Pt2Al3 [P-3m1], antisite disorder, long-range order parameter 0.00, where 1 is ordered and 0 random by DFT-PBEsol (remark: the lattice partly rebuilt itself on relaxing; a cell changed shape, which a film might not allow; not fully relaxed) → shortest Pt–Pt distance 2.63 Å, minimum Pt–Al nearest-neighbor distance 2.36 Å, shortest Al–Al distance 2.55 Å